Calculated properties

Q: What does r2SCAN+rVV10 give for C12H24Cl2CuN4O18Sr2 in P-1?
A: The modulus of rigidity (G) is 9.8 GPa, the E-modulus is 25.7 GPa, the negative ratio of transverse to axial strain is 0.31, the density is 2.15 g/cm3, the inverse volume compressibility is 20.9 GPa and the AU is 1.4.

Task: estimate the r2SCAN+rVV10 result for La4N2SeS2 in C2/m.
Answer: modulus of rigidity (G) 24.0 GPa, E-modulus 60.9 GPa, negative ratio of transverse to axial strain 0.27, density 5.40 g/cm3, inverse volume compressibility 29.9 GPa and AU 4.2

Task: estimate the DFT-r2SCAN result for Hf3Au2Al in Fd-3m.
Answer: modulus of rigidity (G) 51.3 GPa, E-modulus 137 GPa, negative ratio of transverse to axial strain 0.34, density 13.9 g/cm3, inverse volume compressibility 143 GPa and AU 0.13

Q: What does DFT-r2SCAN give for Mg2Al3VS8 in R-3m?
A: The modulus of rigidity (G) is 35.3 GPa, the E-modulus is 93.2 GPa, the negative ratio of transverse to axial strain is 0.32, the density is 2.73 g/cm3, the inverse volume compressibility is 86.7 GPa and the AU is 1.5.